Simulation summary

crystal, symmetry, system, method, root-mean-square displacement of N along one axis at 298 K by r2SCAN [Å]
Sc5Hf3N8, R-3m, element: N, "r2SCAN, harmonic", 0.059